crystal & case & method & remark & H − H(separated reactants) at 298 K [kJ/mol] \\
\hline
the reactant complex of the gas-phase reaction Hf(N(CH3)2)4 + cyclo[NHSiH2NHSiH2] → Hf(NHSiH2NHSiH2N(CH3)2)(N(CH3)2)3 & singlet; second reactant: a molecular model of a silazane ring of two Si; surface modeled: silicon nitride & PW6B95-D3(BJ)//ωB97X-D3(BJ) & not checked against measurements; a structure keeps a stray imaginary mode & -71.7 \\
reactant complex for MoOF$_{4}$(g) + Si(OH)(CH$_{3}$)(OSiH$_{3}$)$_{2}$(g) → MoO(OSi(CH$_{3}$)(OSiH$_{3}$)$_{2}$)F$_{3}$(g) + HF(g) & singlet; second reactant: a molecular model of a silanol beside a methyl; surface modeled: a low-k organosilicate & ωB97M-V//ωB97X-D3(BJ) & not checked against measurements & -78.1 \\
precomplex for the vapor-phase conversion of Al(CH$_{3}$)$_{3}$ and Si(OCH$_{3}$)(OSiH$_{3}$)$_{3}$ into Al(OSi(OSiH$_{3}$)$_{3}$)(CH$_{3}$)$_{2}$ and C$_{2}$H$_{6}$ & singlet; second reactant: a molecular model of a methoxy group; surface modeled: silica & PBE0-D3(BJ)//ωB97X-D3(BJ) & not checked against measurements & -75.0 \\
reactant complex of the gas-phase reaction Ru(chd)(CO)2 + SiH(OSiH3)3 → RuH(Si(OSiH3)3)(chd)(CO)2 & singlet; second reactant: a molecular model of a hydride; surface modeled: silica; chd: 1,3-cyclohexadiene & PBE0-D3(BJ)//ωB97X-D3(BJ) & not checked against measurements & -59.4 \\
reactant complex of the gas-phase reaction Al(CH3CH(CH3)O)(CH3)2 + Si(NH2)4 → Al(CH3)2(NH2) + Si(NH2)3(OCH(CH3)2) & singlet; second reactant: a molecular model of an amino group; surface modeled: silicon nitride & PW6B95-D3(BJ)//ωB97X-D3(BJ) & not checked against measurements & -115.0 \\
entrance-channel complex of the gas-phase NbI$_{5}$ + N$_{2}$H$_{4}$ → Nb(NH$_{2}$NH)I$_{4}$ + HI protolysis & total electron spin 0 & PW6B95-D3(BJ)//ωB97X-D3(BJ) & not checked against measurements & -111.7 \\
the reactant complex of the gas-phase ligand exchange ZrCl4 + SiH3N(CH3)2 → Zr(N(CH3)2)Cl3 + SiH3Cl & singlet & ωB97M-V//ωB97X-D3(BJ) & not checked against measurements & -77.1 \\
the reactant complex of the gas-phase addition WO2Cl2 + NH3 → W(NH2O)(OH)Cl2 & singlet & PW6B95-D3(BJ)//ωB97X-D3(BJ) & not checked against measurements; strong spin-orbit coupling is left out & -77.1 \\
reactant complex of the gas-phase reaction Mo(MeCp)(CO)(NO) + Si(OH)(NH2)3 → MoH(OSi(NH2)3)(MeCp)(CO)(NO) & singlet; second reactant: a molecular model of a silanol on nitride; surface modeled: silicon nitride & r2SCAN-D4//ωB97X-D3(BJ) & not checked against measurements & -162.9 \\
product complex of the vapor-phase ligand redistribution HfF$_{4}$ + SiH$_{2}$Cl$_{2}$ → HfClF$_{3}$ + SiH$_{2}$ClF & total electron spin 0 & PW6B95-D3(BJ)//ωB97X-D3(BJ) & not checked against measurements & -57.8 \\
product complex (PC) for the abstraction MoCl$_{5}$(g) + SiCl$_{3}$(g) → MoCl$_{4}$(g) + SiCl$_{4}$(g) & S = 1 & PBE0-D3(BJ)//ωB97X-D3(BJ) & not checked against measurements & -275.3 \\
the reactant complex of the gas-phase ligand exchange Al(CH3CH(CH3)O)(CH3)2 + AlCl3 → Al(CH3CH(CH3)O)(CH3)Cl + Al(CH3)Cl2 & singlet & r2SCAN-D4//ωB97X-D3(BJ) & not checked against measurements & -226.2 \\
intermediate formed when MoO$_{2}$F$_{2}$ undergoes gas-phase ligand exchange with BH$_{3}$ to yield MoH(O)$_{2}$F and BH$_{2}$F & singlet, whose only reacting bonds are the old Mo-F and the new Mo-H, off the path & ωB97M-V//ωB97X-D3(BJ) & not checked against measurements & -89.2 \\
product complex of the gas-phase silylation Ru(MeCp)2 + SiH4 → Ru(MeCp)(SiH3) + MeCpH & singlet; MeCpH: 1-methylcyclopentadiene & ωB97M-V//ωB97X-D3(BJ) & not checked against measurements & 45.7 \\
reactant complex of the gas-phase abstraction Rh(acac)(cod) + H → Rh(cyclo[CH2CH2CHCHCH2CHCHCH])(acac) + H2 & doublet; acac: acetylacetonate, cod: 1,5-cyclooctadiene & ωB97M-V//ωB97X-D3(BJ) & not checked against measurements & -106.1 \\
product adduct of the vapor-phase abstraction step MoO$_{2}$Cl$_{2}$ + H → MoO$_{2}$Cl + HCl & multiplicity = 2 & ωB97M-V//ωB97X-D3(BJ) & not checked against measurements & -78.3 \\
the product complex of the gas-phase silylation Nb(CH3O)5 + Si2H6 → Nb(CH3O)4(SiH3) + SiH3OCH3 & singlet & PW6B95-D3(BJ)//ωB97X-D3(BJ) & not checked against measurements & -19.8 \\
intermediate of the gas-phase protolysis Ir(acac)(cod) + HI → Ir(cod)I + Hacac & singlet, whose only reacting bonds are the old Ir-O and the new Ir-I, off the path; Hacac: acetylacetone (enol), acac: acetylacetonate, cod: 1,5-cyclooctadiene & r2SCAN-D4//ωB97X-D3(BJ) & not checked against measurements & -94.6 \\
reactant complex of the gas-phase ligand exchange Pt(acac)2 + AlH3 → PtH(acac) + AlH2(acac) & singlet; acac: acetylacetonate & PW6B95-D3(BJ)//ωB97X-D3(BJ) & not checked against measurements & -80.3 \\
the reactant complex of the gas-phase protolysis Ir(MeCp)(chd) + HCOOH → Ir(HCOO)(chd) + MeCpH & singlet; MeCpH: 1-methylcyclopentadiene, chd: 1,3-cyclohexadiene & r2SCAN-D4//ωB97X-D3(BJ) & not checked against measurements & -31.9 \\
intermediate formed when MoO$_{2}$F$_{2}$ undergoes gas-phase ligand exchange with AlI$_{3}$ to yield MoO$_{2}$FI and AlFI$_{2}$ & singlet, both breaking and forming bonds present & PW6B95-D3(BJ)//ωB97X-D3(BJ) & not checked against measurements & -102.2 \\
reactant complex of the gas-phase ligand exchange SiH3N(CH3)2 + Al(CH3)3 → SiH2(CH3)(N(CH3)2) + AlH(CH3)2 & total electron spin 0 & PBE0-D3(BJ)//ωB97X-D3(BJ) & not checked against measurements & -91.1 \\
reaction intermediate for the protolytic cleavage MoO$_{2}$Br$_{2}$ + N$_{2}$H$_{4}$ → MoO$_{2}$(NH$_{2}$NH)Br + HBr (gas phase) & spin multiplicity 1, reacting bonds limited to the existing H-N and the new Mo-N & PW6B95-D3(BJ)//ωB97X-D3(BJ) & not checked against measurements & 10.1 \\
the reactant complex of the gas-phase reaction Ru(C6H6) + C6H5OH → RuH(OC6H5)(C6H6) & triplet; second reactant: a molecular model of a phenolic hydroxyl; surface modeled: an oxidised carbon mask, or a resist & PW6B95-D3(BJ)//ωB97X-D3(BJ) (ωB97X-V for some structures) & not checked against measurements & -108.1 \\
reactant complex of the gas-phase oxidative addition Rh(C2H4)(acac) + HCl → RhH(C2H4)(acac)Cl & singlet; acac: acetylacetonate & ωB97M-V//ωB97X-D3(BJ) & not checked against measurements & -71.1 \\
the product complex of the gas-phase protolysis CoCp2 + HI → CoCpI + CpH & doublet & r2SCAN-D4//ωB97X-D3(BJ) & not checked against measurements & -55.3 \\
entrance-channel complex of the gas-phase Al(CH$_{3}$)$_{3}$ + OH → Al(CH$_{2}$)(CH$_{3}$)$_{2}$ + H$_{2}$O abstraction & multiplicity = 2 & ωB97M-V//ωB97X-D3(BJ) & not checked against measurements & -217.9 \\
pre-reaction complex of the gas-phase insertion ScCl$_{3}$ + SiF$_{2}$ → Sc(SiClF$_{2}$)Cl$_{2}$ & total electron spin 0 & PBE0-D3(BJ)//ωB97X-D3(BJ) & not checked against measurements & -111.5 \\
an intermediate of the gas-phase ligand exchange Ir(CH2CHCHCH2)Cp + AlH3 → IrH(CH2CHCHCH2) + AlH2Cp & singlet, with both the old and the new bonds & r2SCAN-D4//ωB97X-D3(BJ) & not checked against measurements & -112.2 \\
the reactant complex of the gas-phase reaction HfCl4 + cyclo[OSiH2OSiH2OSiH2OSiH2] → Hf(OSiH2OSiH2OSiH2OSiH2Cl)Cl3 & singlet; second reactant: a molecular model of a siloxane ring of four Si; surface modeled: silica & r2SCAN-D4//ωB97X-D3(BJ) & not checked against measurements & -39.6 \\
the reactant complex of the gas-phase ligand exchange RuOF4 + AlCl3 → RuOClF3 + AlCl2F & singlet & ωB97M-V//ωB97X-D3(BJ) & not checked against measurements & -71.7 \\
product complex of the gas-phase ligand exchange Ti(N(CH3)2)4 + Si2H6 → TiH(N(CH3)2)3 + CH3N(CH3)SiH2SiH3 & total electron spin 0 & ωB97M-V//ωB97X-D3(BJ) & not checked against measurements & 21.4 \\